First-principles data

DFT-r2SCAN run on EuTa4C2N3 (P63mc) finished: density = 13.45 g/cm³, energy above competing phases = 62 meV/atom, cohesive energy = 7.40 eV/atom, states at Fermi level = 0.25 per eV per atom
PBE+U run on BeFeF4 (I-4) finished: electronic permittivity = 1.73, lowest optical vibration at Γ = 50 cm⁻¹, highest vibration at Γ, with the longitudinal shift = 850 cm⁻¹